PBEsol gives Cu3FeSb4Te4 (Pm) (remark: not the ground state) an E_mix (ref. CuSbTe and FeSbTe, both Pnma) of 0.220 meV atom⁻¹, a Poisson's ratio (Hill) of 0.336, a longitudinal sound velocity vl (polycrystalline) of 3.510 km s⁻¹, a transverse sound velocity vt of the polycrystalline aggregate of 1.745 km s⁻¹ and a ΘD (elastic) of 193.0 K.